First-principles data

Compound  Symmetry  Method  Maximum atom-resolved spin moment [μ_B]
Mn2IrCu  C2/m  revPBE  2.704